Relaxed structures from a DFT study of HBr adsorbed on zinc-blende ZnS(110), with one H2S for each top Zn, a third of them split into SH and H

They can include metastable forms and reference structures, such as a clean host or a free molecule. Learned potentials proposed many of the starting structures, and made any amorphous part.

A slab (BrH13S36Zn30), relaxed in r2SCAN+rVV10 with the first 24 atoms held:
80
Lattice="11.3905 0 0 0 10.7391 0 0 0 27" pbc="T T F"
S 1.895 3.932 5.009
S 5.694 3.935 5.002
S 9.492 3.94 5
S 1.895 9.301 5.009
S 5.688 9.309 5
S 9.487 9.304 5.002
Zn 0.001 4.998 5.58
Zn 3.793 4.993 5.576
Zn 7.592 4.996 5.572
Zn 3.789 10.368 5.58
Zn 7.589 10.366 5.572
Zn 11.387 10.363 5.576
Zn 5.689 2.686 6.943
Zn 9.492 2.686 6.937
Zn 5.689 8.055 6.937
Zn 9.491 8.056 6.943
Zn 1.89 2.691 6.958
Zn 1.901 8.06 6.958
S 3.791 1.343 7.074
S 7.591 1.341 7.067
S 11.386 1.336 7.069
S -0.001 6.712 7.073
S 3.794 6.706 7.069
S 7.59 6.71 7.067
S 1.893 3.999 8.928
S 5.708 4.003 8.917
S 9.485 3.989 8.919
S 1.884 9.386 8.908
S 5.69 9.366 8.916
S 9.49 9.367 8.923
Zn 3.793 5.336 8.964
Zn 11.377 5.349 8.983
Zn 7.612 5.365 8.973
Zn 3.804 10.723 8.981
Zn 7.59 10.72 8.978
Zn 11.365 10.736 8.977
Zn 1.873 7.955 10.719
S 11.386 1.368 10.835
Zn 5.699 2.608 10.77
S 3.8 6.707 10.828
S 7.605 6.746 10.827
S 3.786 1.332 10.858
S 7.593 1.294 10.888
Zn 1.901 2.741 10.899
Zn 9.46 2.712 10.875
S 11.364 6.664 10.894
Zn 5.693 8.102 10.877
Zn 9.515 8.108 10.887
S 1.943 9.494 12.539
S 5.662 4.176 12.578
Zn 11.289 0.004 12.669
Zn 11.351 5.131 12.679
Zn 3.572 5.355 12.689
Zn 7.743 5.37 12.66
Zn 7.612 10.56 12.708
Zn 4 0.062 12.797
S 9.434 3.883 12.845
S 5.711 9.281 12.848
S 1.861 3.892 12.873
S 9.544 9.313 12.86
H 1.961 8.702 13.627
H 5.599 3.504 13.751
H 8.122 2.318 14.226
H 6.86 7.644 14.205
H 10.679 7.639 14.153
H 4.557 7.561 14.251
S 3.61 6.673 14.644
S 7.792 6.742 14.616
S 0.23 1.298 14.681
H 1.637 1.321 14.682
S 3.793 1.355 14.657
S 11.212 6.523 14.735
H 1.094 6.973 14.694
S 7.632 1.162 14.756
H 6.325 1.554 14.752
H 6.912 5.929 15.349
H 4.528 5.716 15.448
H 0.177 0.233 15.504
H 4.065 0.357 15.518
Br 5.604 4.536 16.297

A slab (BrH13S36Zn30), relaxed in r2SCAN+rVV10 with the first 24 atoms held:
80
Lattice="11.3905 0 0 0 10.7391 0 0 0 27" pbc="T T F"
S 1.895 3.932 5.009
S 5.694 3.935 5.002
S 9.492 3.94 5
S 1.895 9.301 5.009
S 5.688 9.309 5
S 9.487 9.304 5.002
Zn 0.001 4.998 5.58
Zn 3.793 4.993 5.576
Zn 7.592 4.996 5.572
Zn 3.789 10.368 5.58
Zn 7.589 10.366 5.572
Zn 11.387 10.363 5.576
Zn 5.689 2.686 6.943
Zn 9.492 2.686 6.937
Zn 5.689 8.055 6.937
Zn 9.491 8.056 6.943
Zn 1.89 2.691 6.958
Zn 1.901 8.06 6.958
S 3.791 1.343 7.074
S 7.591 1.341 7.067
S 11.386 1.336 7.069
S -0.001 6.712 7.073
S 3.794 6.706 7.069
S 7.59 6.71 7.067
S 1.896 4.003 8.926
S 5.701 4.015 8.9
S 9.491 4.007 8.91
S 1.882 9.38 8.918
S 5.692 9.364 8.915
S 9.49 9.352 8.929
Zn 3.787 5.357 8.985
Zn 7.609 5.367 8.975
Zn 11.388 5.36 8.989
Zn 3.8 10.712 8.975
Zn 7.598 10.711 8.969
Zn 11.361 10.729 8.973
Zn 5.696 2.598 10.723
S 3.783 1.329 10.85
S 11.374 1.369 10.824
S 7.591 6.724 10.848
Zn 1.889 7.982 10.763
S 7.611 1.316 10.857
Zn 1.896 2.734 10.883
Zn 9.471 2.742 10.862
S 3.799 6.706 10.865
S 11.385 6.669 10.904
Zn 5.689 8.098 10.877
Zn 9.513 8.077 10.89
S 5.628 4.128 12.543
S 1.929 9.542 12.584
Zn 7.659 10.564 12.649
Zn 0 5.175 12.717
Zn 7.681 5.345 12.687
Zn 11.24 10.732 12.655
Zn 3.998 0.052 12.772
S 9.446 3.934 12.835
Zn 3.572 5.436 12.814
S 5.744 9.323 12.819
S 1.885 3.888 12.852
S 9.534 9.261 12.864
H 5.518 3.333 13.626
H 1.952 8.797 13.711
H 6.957 7.784 14.047
H 8.405 2.327 14.077
H 0.847 2.28 14.16
H 4.178 7.728 14.237
H 10.981 7.664 14.278
S 11.241 1.437 14.58
H 6.55 1.759 14.556
S 7.792 1.247 14.671
S 7.376 6.653 14.694
S 3.965 1.25 14.761
S 11.387 6.475 14.787
S 3.694 6.585 14.764
H 1.341 6.774 14.789
H 6.062 6.306 14.912
H 4.877 0.444 15.333
H 0.65 0.634 15.348
H 2.845 0.132 15.61
Br 1.978 9.782 16.386

A slab (BrH13S36Zn30), relaxed in r2SCAN+rVV10 with the first 24 atoms held:
80
Lattice="11.3905 0 0 0 10.7391 0 0 0 27" pbc="T T F"
S 1.895 3.932 5.009
S 5.694 3.935 5.002
S 9.492 3.94 5
S 1.895 9.301 5.009
S 5.688 9.309 5
S 9.487 9.304 5.002
Zn 0.001 4.998 5.58
Zn 3.793 4.993 5.576
Zn 7.592 4.996 5.572
Zn 3.789 10.368 5.58
Zn 7.589 10.366 5.572
Zn 11.387 10.363 5.576
Zn 5.689 2.686 6.943
Zn 9.492 2.686 6.937
Zn 5.689 8.055 6.937
Zn 9.491 8.056 6.943
Zn 1.89 2.691 6.958
Zn 1.901 8.06 6.958
S 3.791 1.343 7.074
S 7.591 1.341 7.067
S 11.386 1.336 7.069
S -0.001 6.712 7.073
S 3.794 6.706 7.069
S 7.59 6.71 7.067
S 1.896 4.002 8.922
S 5.707 4.012 8.906
S 9.49 3.993 8.919
S 1.887 9.384 8.913
S 5.692 9.362 8.915
S 9.487 9.365 8.922
Zn 3.792 5.349 8.98
Zn 7.614 5.364 8.972
Zn 11.384 5.351 8.98
Zn 3.805 10.719 8.98
Zn 7.589 10.721 8.979
Zn 11.366 10.732 8.978
S 11.381 1.363 10.838
Zn 5.697 2.618 10.75
S 7.599 6.725 10.84
Zn 1.898 7.983 10.753
S 3.793 1.331 10.854
S 7.597 1.302 10.885
Zn 1.907 2.724 10.872
Zn 9.463 2.715 10.872
S 3.801 6.695 10.865
S 11.379 6.684 10.878
Zn 5.687 8.095 10.873
Zn 9.508 8.091 10.874
S 5.637 4.152 12.585
Zn 11.348 5.161 12.643
S 1.972 9.535 12.568
Zn 7.71 5.327 12.666
Zn 7.639 10.556 12.697
Zn 11.306 10.735 12.683
Zn 4.038 0.109 12.831
S 1.859 3.914 12.827
Zn 3.56 5.423 12.809
S 5.729 9.296 12.824
S 9.56 9.29 12.847
S 9.446 3.892 12.851
H 5.553 3.325 13.654
H 1.973 8.763 13.673
H 0.843 2.374 14.054
H 6.641 7.598 14.113
H 4.352 7.702 14.145
H 8.134 2.287 14.198
H 8.564 7.564 14.203
H 11.012 7.659 14.247
S 7.57 6.734 14.632
S 7.661 1.134 14.745
S 0.131 1.358 14.66
S 4.023 1.468 14.651
H 6.32 1.473 14.663
S 11.361 6.444 14.738
S 3.757 6.646 14.746
H 1.31 6.701 14.708
H 1.265 0.766 15.102
H 4.31 0.488 15.527
H 2.755 7.997 15.789
Br 2.078 9.127 16.524

A slab (BrH13S36Zn30), relaxed in r2SCAN+rVV10 with the first 24 atoms held:
80
Lattice="11.3905 0 0 0 10.7391 0 0 0 27" pbc="T T F"
S 1.895 3.932 5.009
S 5.694 3.935 5.002
S 9.492 3.94 5
S 1.895 9.301 5.009
S 5.688 9.309 5
S 9.487 9.304 5.002
Zn 0.001 4.998 5.58
Zn 3.793 4.993 5.576
Zn 7.592 4.996 5.572
Zn 3.789 10.368 5.58
Zn 7.589 10.366 5.572
Zn 11.387 10.363 5.576
Zn 5.689 2.686 6.943
Zn 9.492 2.686 6.937
Zn 5.689 8.055 6.937
Zn 9.491 8.056 6.943
Zn 1.89 2.691 6.958
Zn 1.901 8.06 6.958
S 3.791 1.343 7.074
S 7.591 1.341 7.067
S 11.386 1.336 7.069
S -0.001 6.712 7.073
S 3.794 6.706 7.069
S 7.59 6.71 7.067
S 1.885 4.001 8.931
S 5.699 4.014 8.901
S 9.489 3.992 8.916
S 1.895 9.384 8.916
S 5.691 9.363 8.912
S 9.491 9.364 8.924
Zn 3.783 5.347 8.981
Zn 7.614 5.36 8.968
Zn 11.372 5.361 8.988
Zn 3.809 10.722 8.974
Zn 7.595 10.72 8.98
Zn 11.366 10.728 8.975
Zn 5.729 2.622 10.745
Zn 1.901 7.963 10.735
S 11.379 1.351 10.841
S 7.605 6.733 10.826
S 7.607 1.304 10.872
S 3.792 1.352 10.85
Zn 1.887 2.736 10.89
Zn 9.464 2.731 10.884
S 3.801 6.668 10.883
S 11.371 6.7 10.884
Zn 5.686 8.072 10.854
Zn 9.494 8.12 10.9
S 5.677 4.129 12.59
Zn 7.742 5.319 12.629
S 1.869 9.511 12.591
Zn 11.156 0.005 12.681
Zn 11.356 5.178 12.657
Zn 3.94 10.694 12.667
S 9.479 3.906 12.846
S 5.704 9.291 12.795
Zn 7.577 10.656 12.773
S 1.861 3.901 12.858
Zn 3.579 5.399 12.856
S 9.454 9.29 12.888
H 5.931 3.277 13.613
H 2.023 8.649 13.626
H 6.87 7.755 14.004
H 0.74 2.372 14.085
H 4.272 7.738 14.06
H 10.795 7.656 14.188
S 11.259 1.451 14.63
S 7.491 6.707 14.636
S 3.769 1.19 14.722
H 5.135 1.441 14.726
Br 7.361 1.353 14.727
S 11.286 6.511 14.737
S 3.612 6.743 14.697
H 1.208 6.892 14.691
H 6.293 6.194 15.009
H 0.867 0.782 15.24
H 4.009 0.113 15.541
H 6.189 9.727 16.047
H 4.867 8.307 16.314
S 5.255 9.421 16.968
